PET-OMat-S (machine-learned potential) gives In6NP2As3 (P3m1) an average volume per atom of 26.2 A^3/atom.

DFT-r2SCAN gives TlHSnF6 (#1) (remark: doubtful: it includes the strain energy of another functional's geometry) a ΔHf of -2.31 eV/atom.

AM05 gives Cs2SiH6 (#225) (remark: without LO-TO splitting) a maximum zone-center phonon frequency (no LO-TO splitting) of 1737 cm-1.

DFT-HSE06 predicts that ordered Sr1.5Ca0.5Cu (#123) (remark: without LO-TO splitting) has a maximum zone-center phonon frequency (no LO-TO splitting) of 125 cm-1.